Simulation summary

MgRh4Ge6 (space group I-42m)
functional: r²SCAN
lattice constant a: 6.437 Å
lattice constant c: 9.055 Å
density: 7.717 g/cm³
mean distance to the nearest neighbour: 2.451 Å
shortest distance between two atoms: 2.392 Å

MnAuZn2 (space group I-4m2), (100) surface, 4.0 Å film
functional: r²SCAN
mean distance to the nearest neighbour: 2.669 Å
distance between the film's outermost nuclei: 2.299 Å
shortest distance between two atoms: 2.637 Å

ScZrCoGe2 (space group C2/m), Ti replacing Sc, Ti doping level: 25%
functional: GGA-PBEsol
density of states within about 0.4 eV of the Fermi level: 0.632 states/eV per atom

HfIrGe (space group Pnma), neutral interstitial Ir, supercell size: 24 atoms
functional: r²SCAN
largest shift of a host atom: 0.842 Å

Hf2Zr2O (space group P4/mmm), neutral Hf vacancy (14-fold site), 40-atom cell
functional: HSEsol
density of states within about 0.4 eV of the Fermi level: 0.629 states/eV per atom

HfPdAgAl (space group F-43m)
functional: GGA-PBEsol
elastic constant C44: 54.65 GPa
Poisson's ratio (Hill average): 0.416

Ga3TeSeS, Al replacing Ga (next to 1 Ga, 1 S and 2 Te) in a sheet, Al doping level: 8.33%
functional: r²SCAN
remark: doubtful
electron affinity: 3.59 eV

CoPt (space group R3m), Ni substituting for Co (site 3 of 4), 25% Ni
functional: MS-B86bl
density of states within about 0.4 eV of the Fermi level: 0.894 states/eV per atom
spin polarisation near the Fermi level: -32.72 %
net spin moment of the cell: 6.997 μB
largest spin moment on one atom: 1.968 μB

Ta2WMn (space group Pmma), (001) surface, 8.8 Å film
functional: r²SCAN
surface energy: 3.16 J/m2

NbRuAl2 (space group P4/mmm)
functional: GGA-PBEsol
density of states within about 0.4 eV of the Fermi level: 0.583 states/eV per atom
shear modulus (Hill average): 98.46 GPa
Young's modulus (Hill average): 249.3 GPa
elastic constant C11: 314.8 GPa
elastic constant C12: 103.7 GPa
elastic constant C13: 130.2 GPa

BeHgS2 (space group Pmn21)
functional: GGA-PBEsol
volume: 18.9 Å³/atom

MnFe2Ni (space group P3m1), (11-20)-oriented surface, slab thickness = 6.1 Å
functional: r²SCAN
calculated band gap: 0.00 eV

Na2MnH6 (space group Fm-3m)
functional: mTASK
largest spin moment on one atom: 3.430 μB

tetragonal ZrO2, Au replacing Zr, on 1 of 16 sublattice sites
functional: r²SCAN
calculated gap between filled and empty levels: 0.852 eV

BaIrIn2 (space group Cmcm), (110)-oriented surface, slab thickness = 8.2 Å
functional: r²SCAN+D3(BJ)-ATM
work function: 3.80 eV

YAlSi (space group I41md)
functional: HSEsol
density of states within about 0.2 eV of the Fermi level: 0.091 states/eV per atom

RhAu7 (space group Fm-3m), Ga replacing Au (next to 12 Au), on 1 of 28 sublattice sites
functional: HSE
density of states within about 0.4 eV of the Fermi level: 0.387 states/eV per atom

MgCdZn6S8 (space group P-42m)
functional: r²SCAN
lattice constant a: 5.485 Å
lattice constant c: 10.97 Å

ZrTiSe4 (space group P2/m), Ga substituting for Ti, 1 in 4
functional: vdW-DF-cx
density of states within about 0.4 eV of the Fermi level: 0.263 states/eV per atom

TiNb5Co8Ag2 (space group P2/m)
functional: r²SCAN
remark: doubtful
volume: 14.0 Å³/atom

Zr5SnSb2 (space group C2/c), In replacing Sn, on 1 of 4 sublattice sites
functional: GGA-PBEsol
density of states within about 0.4 eV of the Fermi level: 0.775 states/eV per atom

KNaTl2O2 (space group Cm), (010) surface, 5.3 Å film
functional: HSE
calculated band gap: 1.50 eV

Fe4Co3 (space group I4/mmm), (101)-oriented surface, slab thickness = 8.3 Å
functional: optPBE-vdW
density of states within about 0.2 eV of the Fermi level: 0.809 states/eV per atom
spin polarisation near the Fermi level: -62.45 %
largest spin moment on one atom: 2.940 μB

Ta2O5 (space group Cmmm), Au replacing Ta, on 1 of 8 sublattice sites
functional: GGA-PBEsol
substitution energy: 12.17 eV